L12 Ni3Au was studied in AM05, where its formation energy per atom equals 0.14 eV/atom. Within GGA-PBEsol, zinc-blende BeS (space group F-43m, cubic) (remark: without LO-TO splitting) is found to have a highest Γ-point phonon frequency of 579 1/cm. Within GGA-PBEsol, GeSi3O8 (space group C2/m) is found to have a reciprocal of the direction-averaged inverse hole effective mass of 1.282 m0, a Hill-averaged shear modulus GH of 186.6 GPa, a polycrystalline Young's modulus (Hill) of 456.8 GPa, a νH of 0.224 and a speed of sound (longitudinal, polycrystalline) of 10.46 km s⁻¹. Within GGA-PBE, WTiO4 (space group Pmn21) is found to have a volume per atom of 11.0 Å³/atom. Within r²SCAN, Pb2OF2 (space group Cmmm, orthorhombic) is found to have a formation energy per atom of -1.89 eV/atom. Within MACE-MPA-0 (machine-learned potential), Mn3Ni2AgP3 (space group Amm2, orthorhombic) ((001) biaxial strain, ε∥ = +1.6%, ε⊥ = 0) is found to have an E(ε) − E(0) of 4.025 meV per atom and a mean biaxial stress (tension positive) of 3.019 GPa. Within HSE06@PBE, scheelite SrWO4 (space group I41/a) (+3.6% uniaxial strain along [001], other dimensions held) is found to have a theoretical band gap of 6.25 eV. BaTaO3 (space group P4/mmm, tetragonal) (pressurized to 4 GPa) was studied in LDA, where its theoretical band gap equals 0.00 eV.